According to r2SCAN, TiNbPd4 (Cmmm) (remark: doubtful: the cell and its end members may not have kept one structure) has a NbPd2–TiPd2 mixing energy (I4/mmm endmembers as reference) of -15.44 meV per atom.